scission of CH$_{3}$N(CH)CH$_{2}$* into CH$_{3}$N(C)CH$_{2}$* and H* on the (100) face of the δ phase of Ni$_{2}$Si terminated by Ni (axes b < a < c); rev-vdW-DF2 (remark: not checked against measurements); ΔE$_{r}$ (each adsorbed species calculated separately) 0.61 eV
a-Si$_{3}$N$_{4}$ with 4.3 NH$_{2}$/nm² and 4.3 NH/nm², reaction C6H5S* + H2 → PhSH + H* at a full inhibitor layer of benzenethiol (bound by PhSH + NH2* → C6H5S* + NH3; 3.4 per nm²), 1.16 nm² cell; HSE06-D3(BJ)//r2SCAN+rVV10 (remark: r2SCAN+rVV10 missed its lab check on layers' densities and losses; its edge-sharing tetrahedra may be unusually reactive; one patch of a glass that a learned potential made; the slab has a lower form); energy barrier with respect to the adsorbed state 2.28 eV; E$_{TS}$ − E(separated reactants) 2.20 eV; E(adsorbed products) − E(separated reactants) 0.33 eV; overall energy change of reaction from isolated reactants to isolated products 1.18 eV; reaction energy for desorption of the gaseous product 0.86 eV
In-doped 3C-SiC (F-43m, 4.5×10²⁰ cm⁻³, 0.926% of C sites substituted), periodic array of neutral dopants, at the undoped r2SCAN lattice, no spin-orbit coupling; TASK on r2SCAN geometries (remark: not checked against measurements); In character at the bottom of the conduction band 1.4 %; minority-minus-majority spin splitting of the conduction band minimum (CBM) 0.008 eV
unsupported (110) nanosheet comprising 8 cationic layers of m-ZrO$_{2}$ (P21/c), with 5 H2O taken up on each face per 39 Å² cell; r2SCAN+rVV10 (remark: not checked against measurements; some molecules are loosely bound and turn easily; sensitive to the arrangement of H; the k-mesh can miss a band edge); E$_{vac}$ − E$_{CBM}$(bulk) averaged over both faces 2.62 eV
aqueous cleavage of the Si-O bond of SiF-O at a corner of the cage Si4O6, whose other corners bear H (a cluster model of SiO2) by HF, 3 further explicit waters, etchant at 1 mol/L, associative path; r2SCAN-D4/SMD//B3LYP-D4 (remark: this method missed its lab check); Gibbs free energy of the reactant complex relative to the separated reactants at 25 °C 24.3 kJ mol⁻¹; first transition-state free energy with respect to infinitely separated reactants (silicon–fluorine bond formation and hydrogen transfer, 25 °C) 34.9 kJ mol⁻¹; Gibbs free energy change for forming the intermediate adduct from the separated reactants at 25 °C 1.5 kJ mol⁻¹; ΔG$_{TS2}$ (Si-O breaking + H transfer, T = 25 °C, relative to the free reactants) -0.6 kJ mol⁻¹; Gibbs free energy of the product complex relative to the separated reactants at 25 °C -60.6 kJ mol⁻¹
SiClI$_{3}$* on Si-terminated Mo$_{5}$Si$_{3}$(110); optB88-vdW//rev-vdW-DF2 (remark: the same calculation in rev-vdW-DF2 missed its lab check; some starts fell apart, so it may be short-lived); E$_{ad}$ (negative = bound) -2.47 eV; formation energy ΔE$_{f}$ with respect to gaseous HCl, SiH$_{4}$, HI and H$_{2}$ -5.31 eV
CH$_{3}$C(C)(CH$_{3}$)NH$_{2}$ on Co(0001); r2SCAN+rVV10//rev-vdW-DF2 (remark: the same calculation in rev-vdW-DF2 missed its lab check); ΔE$_{f}$ (vs. CH$_{4}$(g), NH$_{3}$(g), H$_{2}$(g)) 3.37 eV
zinc-blende SiGe in F-43m, Sb on Si's site, an ordered alloy, charge +1; r2SCAN (remark: such values missed their lab check; one k-point can split like atoms by about 0.3 eV); ΔE$_{B}$(Ge 2p) relative to the perfect crystal (initial state, mean of 4 atoms 2.6 Å from the defect centre) 0.57 eV
monoclinic gallium(III) oxide, Be at the Ga position, tetrahedral Ga site, charge -1; PBEsol; on-site force constant of Be along the softest direction 7.4 eV/Å²; on-site force constant of Be along the intermediate principal axis 12.2 eV/Å²; on-site IFC of Be (stiffest axis) 15.4 eV/Å²
the aqueous conversion of [Ga(S2O3)(H2O)5]⁺ (octahedral, singlet, ligand bound by 1 S) to [Ga(S2O3)(H2O)4]⁺ (octahedral, singlet, ligand bound by 1 S and 1 sulfuryl O), balanced by liquid water; ligand, in any protonation state: thiosulfate; PBE0-D3(BJ)/SMD//B3LYP-D4 with no outer waters (remark: not checked against measurements); change in standard Gibbs free energy at 25 °C 9.6 kJ mol⁻¹
gas-phase reaction GaMe2(OEt) → GaHMe2 + MeCHO; CCSD(T)//PBE0-D3(BJ) (remark: not checked against measurements; the saddle lies below the separated products); Δ‡H at 298 K (one step) 133.5 kJ mol⁻¹
Ti5Si3 in P63/mcm, Ru migration by the interstitial mechanism; optB86b-vdW on r2SCAN geometries (remark: not checked against measurements); migration barrier E$_{m}$ (∥ [001]) 0.38 eV; migration energy for three-dimensional diffusion 3.12 eV; solution energy at the highest saddle point, relative to bulk Ru 1.40 eV
Lu$_{2}$Ni$_{12}$As$_{7}$ in P-6, r2SCAN structure; HSE06; average carrier speed at the Fermi level 3.60 ×10⁵ m/s
the gas-phase ion-pair formation e⁻ + TiF(NMe2) → TiF⁺ + NMe2⁻ + e⁻; B2GP-PLYP-D3(BJ)//ωB97X-D3(BJ) (remark: not checked against measurements); thermochemical threshold E$_{th}$(0 K) 10.03 eV
Mg impurity at the bcc Mo Σ5 (210)[001] symmetric tilt GB, substituting for Mo, 1.13 solute atoms per nm²; r2SCAN + Landauer transport (remark: this method missed its lab check on pure metals' clean boundaries; may not be converged); excess specific resistance relative to the clean boundary 0.050 fΩ m²; Sharvin-corrected specific resistance 0.996 fΩ m²; average probability of electron reflection 54.7 %; area-normalized Landauer conductance 0.5492 ×10¹⁵ S/m²
aqueous conversion of [Cu(C6H5O2)(H2O)3]⁺ (square pyramidal, doublet, ligand bound by 1 phenolic O and 1 phenolic OH, protonated at coordinated phenolic O) to [Cu(C6H5O2)(H2O)4]⁺ (square pyramidal, doublet, ligand bound by 1 phenolic O, protonated at phenolic O), balanced by liquid water; ligand, in any protonation state: catecholate; LC-ωPBE-D3(BJ)/SMD//B3LYP-D4 with no outer waters (remark: not checked against measurements); change in standard Gibbs free energy at 25 °C 10.6 kJ mol⁻¹
diamond cubic Si in Fd-3m, Ta on Si's site, in its lowest form at each charge; DD-r2SCAN; relaxation volume in charge state 0 10.2 Å^3; minimum dE_f/dε over defect orientations for biaxial tensile strain in the (001) plane, charge state 0 -99 meV/%; (dE_f/dε_∥)_max over orientations, (001) biaxial strain, tension positive, q = 0 -41 meV/%; strain derivative of the defect formation energy for uniaxial stress along [110] (tensile strain positive), charge state 0, minimum over defect orientations -46 meV/%; highest slope of formation energy vs. tensile strain among defect orientations, uniaxial stress along [110], charge 0 -19 meV/%
the gas-phase reaction W(CO)5(thf) → W(CO)5 + THF, thf: tetrahydrofuran; ωB97M(2)//PBE0-D3(BJ) (remark: this method missed its lab check); bond dissociation enthalpy at 298 K 129.0 kJ mol⁻¹
Cu_5 cluster on a 1T-HfS$_{2}$ monolayer, lowest form found, unreacted with the surface; r2SCAN+rVV10 (remark: this method missed its lab check); binding energy per atom relative to isolated adatoms (positive = bound) -0.21 eV; ΔE for detaching one adatom to infinite separation on the surface -0.20 eV; per-atom energy with the bulk metal as zero 1.42 eV; energy released per atom on forming the adsorbed cluster from free gas-phase atoms (positive if exothermic) 2.71 eV; energy to split into supported clusters of 3 and 2 atoms 0.58 eV
Pca21-phase Hf$_{0.5}$Zr$_{0.5}$O$_{2}$ with tin on 6.25% of its cation sites and charge-uncompensated vacancies on 1.56% of its O sites, stress-free, one quasi-random Hf15Zr15Sn2O63 cell, single domain, axis 1 the long one and 3 along the polarization as counted from fluorite; HSE06 (remark: not checked against measurements); elastic stiffness constant C$_{11}$ 309 GPa; elastic stiffness constant C$_{22}$ 383 GPa; elastic stiffness constant C$_{33}$ 378 GPa; elastic stiffness constant C$_{23}$ 119 GPa; elastic stiffness constant C$_{13}$ 79 GPa; elastic stiffness constant C$_{12}$ 114 GPa
monoclinic hafnia in P2$_{1}$/c, Zr at the Hf position next to an O-site vacancy, charge +2, on the O site with 3 Hf at 2.04 to 2.14 Å; r2SCAN (remark: such values missed their lab check); O 1s initial-state CLS (binding-energy scale, perfect-crystal reference) of one atom at a distance of 4.5 Å from the defect centre 0.60 eV; O 1s initial-state CLS (binding-energy scale, perfect-crystal reference) of one atom at a distance of 5.2 Å from the defect centre 0.77 eV
Gd in place of Hf at the 180° domain wall on (010) in polar orthorhombic (Pca21) HfO2, with the tetragonal pattern reversed and the polar layers in register, which is locally Pbca, charge -1, defect at (0, 0, 0) of the non-polar parent's cell, one defect per 53 Å² of wall; HSE06 on r2SCAN+rVV10 geometries (remark: not checked against measurements; uncorrected for its images' field, which can attract the wall); defect binding energy at the domain wall, where positive values favor binding 0.054 eV; absolute difference in defect energy between the two domains 0.001 eV
hydrogenated amorphous carbon (a-C:H) with 36% H (modelled as C96H54), one triplet O2 molecule, at one cell's bottleneck, in a ring of 23 C atoms, centred 1.54 Å from the nearest atom of the undisturbed glass, closest contact O to H 2.02 Å; transition-state theory on r2SCAN+rVV10 (remark: not checked against measurements; the glass is a bond-switching model; the search can miss sites where the gas takes an electron or reacts; the top is approximate, as no saddle converged; uncertain by an order of magnitude or more; a real film may be far more permeable); common logarithm of that cell's permeation coefficient in mol/(m s Pa) for a dilute gas at 200 °C -29.2; common logarithm of that cell's permeation coefficient in mol/(m s Pa) for a dilute gas at 400 °C -25.0
TiO$_{2}$ in the rutile structure with Al on 2 of the Ti sites and 1 O site left vacant in 16 formula units, lowest arrangement found, (001) film at -1% biaxial strain, space group Cm, the ideal rutile cell's axes a ≤ b; PBEsol (remark: the same calculation in r2SCAN+rVV10 missed its lab check; the rutile cell can't hold a distortion that may lower it; functionals disagree on whether it's polar; the cell is polar, so this may be a frozen ferroelectric's response; r2SCAN+rVV10 missed a lab check of how strain shifts anatase's soft mode; undoped rutile TiO2 comes out much too soft); wavenumber of the soft transverse optical phonon polarised along a 77 1/cm; soft TO mode frequency for E ∥ b 77 1/cm; frequency of the soft mode polarized along c 43 1/cm; soft-mode fraction of the ionic dielectric tensor component ε$_{ion}$,aa 0.41; fraction of the b-axis ionic permittivity due to the soft mode 0.41; fraction of the c-axis ionic permittivity due to the soft mode 0.87